- hexagonal LaZr3 (P-6m2, #187): r²SCAN+SOC density of electronic states g(E) within roughly 0.2 eV on either side of the Fermi level 1.087 states/eV per atom, average band velocity magnitude at E_F 2.677 10⁵ m/s
- FePt2Ni (P4/mmm), +1% biaxial strain in the (001) plane, other dimensions held: r2SCAN meta-GGA density of electronic states g(E) within roughly 0.2 eV on either side of the Fermi level 0.584 states/eV per atom, average band velocity magnitude at E_F 4.294 10⁵ m/s, spin polarization ratio near the Fermi energy -53.59 %, maximum local spin moment 3.517 Bohr magnetons, ΔE vs. the undeformed cell 4.229 meV per atom, mean in-plane stress σ_∥ (positive = tensile) 4.890 GPa
- W3Mo5 (C2): DFT (PBEsol) density of electronic states g(E) within roughly 0.2 eV on either side of the Fermi level 0.562 states/eV per atom, shear modulus (VRH average) 141.5 GPa, isotropic Young's modulus in the Voigt–Reuss–Hill (VRH) scheme 366.2 GPa, Hill-averaged Poisson ratio 0.294, isotropic aggregate V_P 5.923 km/s, polycrystalline transverse sound velocity 3.196 km/s
- rhombohedral TaAs (tantalum arsenide) (R3m, #160): HSEsol density of electronic states g(E) within roughly 0.2 eV on either side of the Fermi level 0.337 states/eV per atom, average band velocity magnitude at E_F 3.953 10⁵ m/s